Computed values

We ran HSE06 on the (110) face of tetragonal MnFe₂CoNi₂ [P4mm] (t_film = 5.2 Å) and found that its calculated band gap is 0.00 eV.
When BaSrCoVO6 [F-43m] is calculated with HSE06 (remark: doubtful), the calculated band gap is 2.55 eV.
When the (112̄0) face of trigonal CaAu₂AgAl₂ [P3̄m1] (t_film = 6.6 Å) is calculated with HSE06, the calculated band gap is 0.00 eV.
When the (100) face of orthorhombic ordered CdS₀.₆Te₀.₄ [Imm2] (t_film = 6.5 Å) is calculated with HISS, the calculated band gap is 2.86 eV. Experimentally, CdS0.6Te0.4 (alloy) has an optical gap of 1.54 eV (film, direct allowed transition, Tauc plot).
When a (100) film of Pt4Ni4Ga (about 8 Å thick (on the ordered crystal's own axes), with Co for the outermost Ni) is calculated with HSE06, the calculated band gap is 0.00 eV.
We ran PBEsol on tetragonal Zr₄N₅ [I4/m] and found that its calculated band gap is 0.00 eV.
We ran HSE06 on monoclinic Ga₅AlP₄As₂ [Cm] and found that its calculated band gap is 2.14 eV.
We ran HSE06 on orthorhombic SrScAgSe₃ [Cmcm] and found that its calculated band gap is 1.83 eV.
When the (001) face of monoclinic RbSmC₂O₆ [C2/c] (t_film = 6.7 Å) is calculated with PBEsol, the calculated band gap is 0.00 eV.
We ran revTPSS on SrPo [Fm-3m] and found that its calculated band gap is 1.57 eV.
When a (110)-oriented slab of Ti₄RhAg (around 8 angstroms thick, outermost rhodium swapped out for gold) is calculated with LDA, the calculated band gap is 0.00 eV.
When the (001) face of cubic CaTiF₆ [Fm3̄m] (t_film = 8.2 Å) is calculated with HISS, the calculated band gap is 8.17 eV.
We ran r2SCAN on monoclinic NaZr₃O₆ [Cm] and found that its calculated band gap is 0.00 eV.
When the (010) surface of Pb4SSeTe2 [Cm] (11.0 Å film) is calculated with sX-LDA, the calculated band gap is 0.77 eV.
We ran HISS on a (010) film of Nb3MoRu2 (about 13 Å thick ({110} on the underlying cubic axes)) and found that its calculated band gap is 0.00 eV.
When monoclinic Y₂Ni₈InSnAl₄ [C2/m] is calculated with BEEF-vdW, the calculated band gap is 0.00 eV.
We ran HSE06 on the (101) surface of IrIn2 [I4/mcm] (10.7 Å film) and found that its calculated band gap is 0.00 eV.
When the (100) face of monoclinic TaMo₁₀ [C2/m] (t_film = 5.6 Å) is calculated with PBEsol, the calculated band gap is 0.00 eV.
We ran v2-sregTM on the (110) face of tetragonal Pd₄P [I4₁/a] (t_film = 3.6 Å) and found that its calculated band gap is 0.00 eV.
When the (100) surface of TbRu2P2 [I4/mmm] (6.0 Å film) is calculated with HISS, the calculated band gap is 0.00 eV.
We ran HSE06 on monoclinic Cs₂BaCd₂Te₄ [C2/m] and found that its calculated band gap is 2.24 eV.
We ran LDA on hexagonal Hf₂IrAl₃ [P6₃/mmc] and found that its calculated band gap is 0.00 eV.
When monoclinic ordered Sr₀.₅Ca₀.₅Ru₂Ga₅ [C2/m] is calculated with HSE06, the calculated band gap is 0.00 eV.
When orthorhombic Sc₂Se₂Te [Immm] is calculated with QSGW, the calculated band gap is 1.63 eV.